Computed values

Within r2SCAN, TaNb2W4Cr (space group R-3m) is found to have a B0 of 255 GPa.